chlorinated monoclinic HfO2(-111), with 2.3 terminal Cl and 6.9 bridging Cl per nm², surface Hf atom (bonded to 4 O and 3 Cl, and to F of the adsorbate; 2.0 Å below the adsorbate-free surface's top heavy atom) beside reacted HF (split into F (on Hf) and H (on Cl)), coverage = 0.76/nm2
functional: r2SCAN ΔSCF on r2SCAN+rVV10 geometries
remark: its lab check passed, but had no case like this; other products may be lower; less sure for a transition metal in a compound
core-level Hf 4f7/2 binding-energy shift (relative to the substrate's own line): 0.39 eV
initial-state part of the Hf 4f7/2 shift (relative to the substrate's own line): 0.35 eV
final-state (screening) part of the Hf 4f7/2 shift (relative to the substrate's own line): 0.04 eV